First-principles data

Within r2SCAN+rVV10, the hexagonal BaAgP (0001) surface (space group P63/mmc, #194) (terminated by half a plane of Ba over AgP, from the bulk band edges) (remark: The ionisation energy lies outside the usual range, so it may be wrong) is found to have an electron affinity of 1.0 eV. Within HSE, the orthorhombic LaRhS3 (001) surface (space group Pnma, #62) (terminated by S over La, from the bulk band edges) is found to have an electron affinity of 3.8 eV. Within HSE, the monoclinic Cs2NaMnF6 (100) surface (space group C2/m, #12) (terminated by Cs over F and Cs, from the bulk band edges) is found to have an electron affinity of 2.3 eV. the tetragonal SrMgAsF (101) surface (space group P4/nmm, #129) (terminated by Sr over MgF, from the bulk band edges) was studied in HSE, where its electron affinity equals 1.2 eV. the tetragonal SrBiSe2F (001) surface (space group P4/nmm, #129) (terminated by Se over Bi, from the bulk band edges) was studied in HSE, where its electron affinity equals 4.7 eV. the orthorhombic Ba2ZnBi2 (110) surface (space group Ibam, #72) (terminated by Ba over Bi, from the bulk band edges) was studied in r2SCAN+rVV10, where its electron affinity equals 2.2 eV. the rhombohedral SrCaTe2 (10-17) surface (space group R-3m, #166) (terminated by half a plane of Ca over Te, from the bulk band edges) was studied in HSE, where its electron affinity equals 2.4 eV. Within r2SCAN+U, the rhombohedral MgNi4O8 (10-11) surface (space group R-3m, #166) (terminated by 2 O over 2 Ni, from the bulk band edges) is found to have an electron affinity of 7.0 eV. the rhombohedral NaInS2 (10-11) surface (space group R-3m, #166) (terminated by half a plane of Na over S, from the bulk band edges) was studied in HSE, where its electron affinity equals 2.9 eV. Within HSE, the (110) surface of Ca2Ga2O5 (space group Ima2) (ending in half a plane of Ga over CaO, from the bulk band edges) is found to have an electron affinity of 2.2 eV. Within r2SCAN+rVV10, the defect chalcopyrite ZnGa2Te4 (110) surface (terminated by half a plane of GaTe2 over Te, from the bulk band edges) is found to have an electron affinity of 4.3 eV. Within r2SCAN+U, the orthorhombic La2NiO3F2 (010) surface (space group Cccm, #66) (terminated by half a plane of O over F, from the bulk band edges) is found to have an electron affinity of 2.6 eV.